{"formula": "p-OSG (SiCOH) with 2 CH3 per 3 Si (cell composition Si27C18O45H54)", "case": "reaction Si-O + H2 → Si-H + H-O of one molecule with one Si-O bond, minimum from a search over such bonds", "xc": "PBE0-D3(BJ) on r2SCAN+rVV10 geometries", "remark": "barely checked against measurements; the glass is a bond-switching model; probably about 0.2 eV too low, to judge by coupled cluster on molecules", "transition-state energy (relative to the free gas and the empty glass) [eV]": 2.45}
{"formula": "amorphous SiO2 with 4.1 OH/nm²", "case": "SnCl4 adsorbed, 1.45 nm² surface unit cell, gas-phase pressure of 10 Pa", "xc": "transition-state theory on HSE06-D3(BJ)//r2SCAN+rVV10", "remark": "not checked against measurements; one patch of a glass that a learned potential made; the slab has a lower form", "log10 of the equilibrium fractional coverage by the intact molecule, ignoring reactions (250 °C)": -5.1}
{"formula": "polar orthorhombic (Pca21) Hf0.5Zr0.5O2 with Gd on 6.25% of the cation sites and compensating vacancies on 1.56% of the O sites", "case": "film orientation (001), biaxial strain -3%, one Hf15Zr15Gd2O63 SQS, switching path: uniform, polar ↔ spacer layer swap", "xc": "PBEsol", "remark": "not checked against measurements", "switching barrier [meV per formula unit]": 49.9, "energy of the reversed state relative to the start, with the dopants left in place [meV per formula unit]": 27.8, "spontaneous polarization (half the charge switched along c) [μC/cm²]": 57.4}
{"formula": "alpha-Al2O3", "case": "O interstitial, charge -1, spin 1/2, about C2 symmetry, nucleus: Al with 6 O at 1.86 to 1.99 Å, 2.78 Å from the atom with the most spin, mean of 2 alike", "xc": "HSE06", "remark": "this charge is never the stable one; the sign means little, as η is near 1", "quadrupole coupling eQVzz/h of ²⁷Al [MHz]": -1.23, "field-gradient asymmetry η": 0.91}
{"formula": "2H-WS2", "sg": "P6_3/mmc", "case": "Ge incorporated on the S sublattice", "xc": "r2SCAN+rVV10 with HSE06 band edges", "remark": "such peaks were too low in GaN", "emission peak if radiative (hole capture at charge -2) [eV]": 0.93}
{"formula": "Sc,V-codoped polar orthorhombic ZrO2 (Pca2₁) with 3.12% Sc and 3.12% V on the cation sites", "case": "cell and ions relaxed to zero stress, single Zr30ScVO64 SQS cell, single-domain state, 1 along the long axis, 3 along P measured from the fluorite phase", "xc": "r2SCAN", "remark": "not checked against measurements", "elastic constant C44 [GPa]": 79, "elastic constant C55 [GPa]": 69, "elastic constant C66 [GPa]": 106}
{"formula": "gas-phase reaction Al(C2H5)2Cp → AlH(C2H5)Cp + C2H4", "xc": "r2SCAN-D4//PBE0-D3(BJ)", "remark": "the same calculation in ωB97M-V missed its lab check on main-group barriers", "activation enthalpy at 298 K (one step) [kJ/mol]": 141.7}
{"formula": "ligand-exchange intermediate for RuCl2(CO)3(g) + AlH3(g) → RuHCl(CO)3(g) + AlH2Cl(g)", "case": "singlet state, old and new bonds both present", "xc": "r2SCAN-D4//ωB97X-D3(BJ)", "remark": "not checked against measurements", "enthalpy at 298 K relative to the separated reactants [kJ/mol]": -234.9}
{"formula": "initially bare TiN(100), then modified (added F: 16.8 per nm²)", "case": "recoil ejection of F from the surface, kick along the outward normal to the F atom, which has 1 F-Ti bond to the surface and is outermost, 0.71 nm² cell at 0 K, one trajectory after a recoil of 6.123 eV", "xc": "r2SCAN molecular dynamics", "remark": "the fragment may still share charge with the slab where its flight was stopped", "kinetic energy of the F along the normal (at 7.14 fs) [eV]": 4.67, "kinetic energy of the F along the normal (at 15.72 fs) [eV]": 3.05, "kinetic energy of the F along the normal (at 24.42 fs) [eV]": 2.14, "kinetic energy of the F along the normal (at 36.8 fs) [eV]": 1.60, "kinetic energy of the F along the normal (at 50.74 fs) [eV]": 1.35}
{"formula": "Mo(NH3)Cl4* rearrangement to Mo(HCl)(NH2)Cl3* over Mo/N-terminated β-Mo2N(001)", "xc": "r2SCAN+rVV10//rev-vdW-DF2", "remark": "this method puts whole depositions too far uphill; may include the slab's own magnetism", "reaction energy (each species adsorbed separately) [eV]": 1.29}
{"formula": "an isolated pair of neutral Na and Pd atoms", "case": "lowest electronic state found, classical scattering by the repulsive part of the potential, by centre-of-mass energy", "xc": "scalar-relativistic r2SCAN", "remark": "not checked against measurements", "momentum-transfer cross section (at 100 eV) [Å²]": 3.41, "momentum-transfer cross section (at 300 eV) [Å²]": 2.01, "momentum-transfer cross section (at 1000 eV) [Å²]": 1.00, "momentum-transfer cross section (at 3000 eV) [Å²]": 0.474}
{"formula": "glassy Ga2O3", "case": "O atom (bonded to 3 Ga; to 2 Ga without the defect; 2.63 Å from the defect) at interstitial H (charge -1; as H on metal; nearest metals Ga at 1.6 Å, Ga at 2.4 Å, Ga at 2.6 Å, Ga at 2.9 Å and Ga at 2.9 Å)", "xc": "LAK on r2SCAN geometries", "remark": "such values missed their lab check; a learned potential made the glass; the structure isn't a minimum in HSE06; usually not the lowest form at this charge", "quadrupole coupling C_Q of ¹⁷O [MHz]": 5.77}